Within DFT-PBEsol, cubic HgF2 [Fm-3m, #225] (on the lattice of CdF2) is found to have a mean nearest-neighbor separation of 2.337 angstrom and an avg. NN distance at the Hg site (8 neighbors) of 2.337 angstrom.
Within DFT-PBEsol, rhombohedral VTaC2 [R3m, #160] (on the lattice of TaSiC2) is found to have a mean nearest-neighbor separation of 1.963 angstrom and an avg. NN distance at the V site (4 neighbors) of 1.932 angstrom.
cubic RuSc [Pm-3m, #221] (on the lattice of ScAg) was studied in DFT-PBEsol, where its mean nearest-neighbor separation equals 2.930 angstrom and its avg. NN distance at the Ru site (8 neighbors) equals 2.930 angstrom.
Within DFT-PBEsol, cubic AlGa2Zr [Fm-3m, #225] (on the lattice of ZrCu2Al) is found to have a mean nearest-neighbor separation of 2.672 angstrom and an avg. NN distance at the Ga site (8 neighbors) of 2.672 angstrom.
Within DFT-PBEsol, TaW3 [Pm-3m] (on the lattice of TaCo3) is found to have a mean nearest-neighbor separation of 2.538 angstrom and an avg. NN distance at the W site (12 neighbors) of 2.538 angstrom.
cubic CdLi [Fd-3m, #227] (on the lattice of LiAl) was studied in DFT-PBEsol, where its mean nearest-neighbor separation equals 2.736 angstrom and its avg. NN distance at the Cd site (8 neighbors) equals 2.736 angstrom.
trigonal InCu2Au [P3m1, #156] (on the lattice of AuAg2In) was studied in DFT-PBEsol, where its mean nearest-neighbor separation equals 2.707 angstrom and its avg. NN distance at the Cu site (12 neighbors) equals 2.852 angstrom.
Within DFT-PBEsol, hexagonal WC [P-6m2] (+2.4% uniaxial strain along [0001], other dimensions held) is found to have a mean nearest-neighbor separation of 2.213 angstrom, a minimum distance from C to its nearest neighbors of 2.213 angstrom and a longest C–neighbour distance in the first coordination sphere of 2.213 angstrom.
Within DFT-PBEsol, MgZnO2 [P-6m2] (-3% biaxial strain in the (0001) plane, other dimensions held) is found to have a mean nearest-neighbor separation of 1.944 angstrom, a minimum distance from Mg to its nearest neighbors of 1.944 angstrom and a longest Mg–neighbour distance in the first coordination sphere of 2.141 angstrom.
Within DFT-PBEsol, BaTe [Fm-3m] (on the lattice of PbTe) is found to have a mean nearest-neighbor separation of 3.218 angstrom and an avg. NN distance at the Ba site (6 neighbors) of 3.218 angstrom.
Within DFT-PBEsol, Ba2N [R-3m] (+2.25% shear strain between [11-20] and [0001]) is found to have a mean nearest-neighbor separation of 2.704 angstrom, a minimum distance from N to its nearest neighbors of 2.704 angstrom and a longest N–neighbour distance in the first coordination sphere of 2.705 angstrom.
tetragonal Zn2BaSi2 [I4/mmm, #139] (on the lattice of BaMg2Si2) was studied in DFT-PBEsol, where its mean nearest-neighbor separation equals 2.839 angstrom and its avg. NN distance at the Zn site (4 neighbors) equals 2.704 angstrom.
Within DFT-PBEsol, B11 CuTi (-3.6% biaxial strain in the (110) plane, other dimensions held) is found to have a mean nearest-neighbor separation of 2.475 angstrom, a minimum distance from Ti to its nearest neighbors of 2.510 angstrom and a longest Ti–neighbour distance in the first coordination sphere of 3.023 angstrom.
C54 TiSi2 (+1.5% uniaxial strain along [010], other dimensions held) was studied in DFT-PBEsol, where its mean nearest-neighbor separation equals 2.526 angstrom, its minimum distance from Si to its nearest neighbors equals 2.519 angstrom and its longest Si–neighbour distance in the first coordination sphere equals 2.792 angstrom.
Within DFT-PBEsol, wurtzite BP (+2.4% biaxial strain in the (11-20) plane, other dimensions held) is found to have a mean nearest-neighbor separation of 1.973 angstrom, a minimum distance from B to its nearest neighbors of 1.973 angstrom and a longest B–neighbour distance in the first coordination sphere of 2.018 angstrom.
Within DFT-PBEsol, orthorhombic AlCuPt [Imm2, #44] (on the lattice of NiCuAl) is found to have a mean nearest-neighbor separation of 2.467 angstrom and an avg. NN distance at the Pt site (12 neighbors) of 2.571 angstrom.
wurtzite AlN [P63mc] (+2% biaxial strain in the (0001) plane, other dimensions held) was studied in DFT-PBEsol, where its mean nearest-neighbor separation equals 1.920 angstrom, its minimum distance from Al to its nearest neighbors equals 1.920 angstrom and its longest Al–neighbour distance in the first coordination sphere equals 1.920 angstrom.
Within DFT-PBEsol, rhombohedral GaInN2 [R3m, #160] (+3.6% uniaxial strain along [0001], other dimensions held) is found to have a mean nearest-neighbor separation of 2.021 angstrom, a minimum distance from In to its nearest neighbors of 2.129 angstrom and a longest In–neighbour distance in the first coordination sphere of 2.220 angstrom.
tetragonal AlGa2PSb2 [I-4m2, #119] (on the lattice of Ga2AlPAs2) was studied in DFT-PBEsol, where its mean nearest-neighbor separation equals 2.393 angstrom and its avg. NN distance at the Sb site (4 neighbors) equals 2.490 angstrom.
cubic K3BrO [Pm-3m, #221] (on the lattice of K3AuO) was studied in DFT-r2SCAN, where its mean nearest-neighbor separation equals 2.831 angstrom and its avg. NN distance at the Br site (12 neighbors) equals 3.697 angstrom.
hexagonal AlV2C [P6_3/mmc, #194] (on the lattice of Ti2AlC) was studied in DFT-PBEsol, where its mean nearest-neighbor separation equals 2.273 angstrom and its avg. NN distance at the V site (3 neighbors) equals 2.060 angstrom.
Ba2CdWO6 [Fm-3m] (on the lattice of Ba2MgWO6) was studied in DFT-PBEsol, where its mean nearest-neighbor separation equals 2.108 angstrom and its avg. NN distance at the Cd site (6 neighbors) equals 2.147 angstrom.
Within DFT-PBEsol, tetragonal Cd4SeTe3 [P-4m2, #115] (on the lattice of Hg4SeTe3) is found to have a mean nearest-neighbor separation of 2.767 angstrom and an avg. NN distance at the Cd site (4 neighbors) of 2.784 angstrom.
antiperovskite Ca3NSb (-3% biaxial strain in the (111) plane, other dimensions held) was studied in DFT-PBEsol, where its mean nearest-neighbor separation equals 2.546 angstrom, its minimum distance from Ca to its nearest neighbors equals 2.358 angstrom and its longest Ca–neighbour distance in the first coordination sphere equals 2.358 angstrom.